[r2SCAN+rVV10] Cu2SiTe2Se [Imm2]: density = 5.68 g/cm³, energy above competing phases = 65 meV/atom, cohesive energy = 3.61 eV/atom, states at Fermi level = 0.15 per eV per atom
[r2SCAN+rVV10] orthorhombic Sc4InTe6 [Cmcm]: density = 5.63 g/cm³, energy above competing phases = 92 meV/atom, cohesive energy = 4.36 eV/atom, states at Fermi level = 0.34 per eV per atom
[DFT-r2SCAN] NiTi2O5 [Cmcm]: density = 4.34 g/cm³, energy above competing phases = 34 meV/atom, cohesive energy = 6.29 eV/atom
[r2SCAN+rVV10] tetragonal Ca3Y [P4/nmm]: density = 2.18 g/cm³, energy above competing phases = 38 meV/atom, cohesive energy = 2.71 eV/atom, states at Fermi level = 1.00 per eV per atom
[DFT-r2SCAN] trigonal ordered Mg0.2Zn0.8Te [P3m1]: density = 5.19 g/cm³, energy above competing phases = 17 meV/atom, cohesive energy = 2.54 eV/atom
[OFR2] Ti6Al2C [Fm-3m]: density = 4.17 g/cm³, states at Fermi level = 1.25 per eV per atom
[r2SCAN+D4] monoclinic PtC8S4F12 [P21/c]: density = 2.97 g/cm³, energy above competing phases = 162 meV/atom
[DFT-r2SCAN] cubic KAuBr3 [Pm-3m]: density = 5.18 g/cm³, energy above competing phases = 62 meV/atom, cohesive energy = 2.56 eV/atom, states at Fermi level = 0.18 per eV per atom
[r2SCAN+rVV10] chalcopyrite CdSnP2: density = 4.82 g/cm³, energy above competing phases = -31 meV/atom, cohesive energy = 3.14 eV/atom; vs measured: density 4.86 g/cm³ (chalcopyrite, from lattice constants)
[DFT-r2SCAN] tetragonal LiRuP [P4/nmm]: density = 5.05 g/cm³, energy above competing phases = -67 meV/atom, cohesive energy = 4.53 eV/atom, states at Fermi level = 0.28 per eV per atom
[DFT-r2SCAN] tetragonal CaHfPt [P4/nmm]: density = 9.11 g/cm³, energy above competing phases = 8 meV/atom, cohesive energy = 5.55 eV/atom, states at Fermi level = 0.77 per eV per atom
[DFT-r2SCAN] cubic GaZr31N32 [Pm-3m]: density = 7.24 g/cm³, energy above competing phases = 47 meV/atom, cohesive energy = 7.06 eV/atom, states at Fermi level = 0.30 per eV per atom